Compound; Case; Functional; Remark; out-of-plane IR intensity per cell [km/mol]
otherwise H-passivated (110) surface of Si; band of the antisymmetric N-H stretch of NH2 bonded to Si (one mode per cell) at the reacting site after the step NH3(g) → NH2* + H* (at two bonded surface atoms (bare Si and bare Si)), 1.3 nm² cell; PBEsol; "not checked against measurements; the product may have lower forms"; 0.0